HSE06 on r2SCAN+rVV10 geometries predicts that Al-substituted polar orthorhombic Hf0.5Zr0.5O2 with Al on 6.25% of cation sites and 1.56% of the O sites vacant to compensate it (clamped to the polar phase's (001) plane at +2% biaxial strain, in its own lowest orientation, one quasi-random Hf15Zr15Al2O63 cell) (remark: not checked against measurements) has an energy relative to the polar o-phase (Pca2_1) film of -11.9 meV per formula unit.
HSE06 on r2SCAN+rVV10 geometries gives antipolar orthorhombic (Pbca) Hf0.5Zr0.5O2 with Ge on 6.25% of the cation sites (clamped to the polar phase's (111) plane at +1% biaxial strain, in its own lowest orientation, one quasi-random Hf15Zr15Ge2O64 cell) (remark: not checked against measurements) an energy relative to the polar o-phase (Pca2_1) film of 38.1 meV per formula unit.
DFT (LDA) predicts that monoclinic HfO2 (P21/c) (clamped to the polar phase's (111) plane at +2% biaxial strain, in its own lowest orientation) (remark: not checked against measurements) has an energy relative to the polar o-phase (Pca2_1) film of -17.5 meV per formula unit.
DFT-PBEsol predicts that antipolar orthorhombic (Pbca) ZrO2 (clamped to the polar phase's (111) plane at +3% biaxial strain, in its own lowest orientation) (remark: not checked against measurements) has an energy relative to the polar o-phase (Pca2_1) film of 7.1 meV per formula unit.
HSE06 on r2SCAN+rVV10 geometries gives tetragonal (P42/nmc) HfO2 with Sr on 3.12% of the cation sites and compensating vacancies on 1.56% of the O sites (clamped to the polar phase's (111) plane at -3% biaxial strain, in its own lowest orientation, one quasi-random Hf31SrO63 cell) (remark: the same calculation in r2SCAN+rVV10 missed its lab check; the tetragonal cell is distorted, and is tetragonal only on average) an energy relative to the polar o-phase (Pca2_1) film of -21.3 meV per formula unit.
DFT (LDA) gives Pca2₁ ZrO2 with 6.25% Ti on the cation sites (clamped to the polar phase's (001) plane at -3% biaxial strain, in its own lowest orientation, one quasi-random Zr30Ti2O64 cell) (remark: not checked against measurements) an energy relative to the polar o-phase (Pca2_1) film of -62.5 meV per formula unit.
r2SCAN+rVV10 predicts that non-polar orthorhombic (Pbcn) HfO2 with Al on 6.25% of the cation sites and compensating vacancies on 1.56% of the O sites (clamped to the polar phase's (001) plane at -1% biaxial strain, in its own lowest orientation, one quasi-random Hf30Al2O63 cell) (remark: not checked against measurements) has an energy relative to the polar o-phase (Pca2_1) film of 47.0 meV per formula unit.
r2SCAN+rVV10 gives Pca2₁ Hf0.5Zr0.5O2 with 6.25% Ti on the cation sites (clamped to the polar phase's (111) plane at -1% biaxial strain, in its own lowest orientation, one quasi-random Hf15Zr15Ti2O64 cell) (remark: not checked against measurements) an energy relative to the polar o-phase (Pca2_1) film of 0.0 meV per formula unit.
HSE06 on r2SCAN+rVV10 geometries predicts that antipolar Pbca-ZrO2 with 3.12% of the host cations replaced by strontium and 1.56% of the oxygen sites left vacant to compensate (clamped to the polar phase's (111) plane at +2% biaxial strain, in its own lowest orientation, one quasi-random Zr31SrO63 cell) (remark: not checked against measurements) has an energy relative to the polar o-phase (Pca2_1) film of 2.5 meV per formula unit.
DFT-r2SCAN predicts that Hf0.5Zr0.5O2 in the orthorhombic Pbcn structure (clamped to the polar phase's (111) plane at +3% biaxial strain, in its own lowest orientation, one quasi-random Hf16Zr16O64 cell) (remark: not checked against measurements) has an energy relative to the polar o-phase (Pca2_1) film of 12.0 meV per formula unit.
DFT-r2SCAN predicts that O-deficient antipolar orthorhombic (Pbca) HfO2 with 3.12% of the O sites vacant, uncompensated (clamped to the polar phase's (111) plane at -2% biaxial strain, in its own lowest orientation, Hf32O62 cell) (remark: not checked against measurements) has an energy relative to the polar o-phase (Pca2_1) film of -23.3 meV per formula unit.
HSE06 on r2SCAN+rVV10 geometries gives magnesium-doped tetragonal Hf0.5Zr0.5O2 (space group P42/nmc) with Mg on 3.12% of its cation sites and compensating vacancies on 1.56% of its O sites (clamped to the polar phase's (111) plane at +2% biaxial strain, in its own lowest orientation, one quasi-random Zr16Hf15MgO63 cell) (remark: the same calculation in r2SCAN+rVV10 missed its lab check; the tetragonal cell is distorted, and is tetragonal only on average) an energy relative to the polar o-phase (Pca2_1) film of 14.6 meV per formula unit.
DFT-r2SCAN gives antipolar Pbca-ZrO2 with 3.12% of the host cations replaced by barium and 1.56% of the oxygen sites left vacant to compensate (clamped to the polar phase's (001) plane at -1% biaxial strain, in its own lowest orientation, one quasi-random Zr31BaO63 cell) (remark: not checked against measurements) an energy relative to the polar o-phase (Pca2_1) film of -16.5 meV per formula unit.
r2SCAN+rVV10 predicts that Y-doped monoclinic ZrO2 (P21/c) with Y on 6.25% of cation sites and charge-compensating vacancies on 1.56% of O sites (clamped to the polar phase's (001) plane at 0% biaxial strain, in its own lowest orientation, one quasi-random Zr30Y2O63 cell) (remark: not checked against measurements) has an energy relative to the polar o-phase (Pca2_1) film of -18.1 meV per formula unit.
r2SCAN+rVV10 predicts that Ba-doped monoclinic HfO2 (P21/c) with Ba on 3.12% of cation sites and charge-compensating vacancies on 1.56% of O sites (clamped to the polar phase's (111) plane at +2% biaxial strain, in its own lowest orientation, one quasi-random Hf31BaO63 cell) (remark: not checked against measurements) has an energy relative to the polar o-phase (Pca2_1) film of -10.0 meV per formula unit.
HSE06 on r2SCAN+rVV10 geometries gives polar orthorhombic (Pca21) ZrO2 with Ge on 6.25% of the cation sites (clamped to the polar phase's (001) plane at -3% biaxial strain, in its own lowest orientation, one quasi-random Zr30Ge2O64 cell) (remark: not checked against measurements) an energy relative to the polar o-phase (Pca2_1) film of -51.4 meV per formula unit.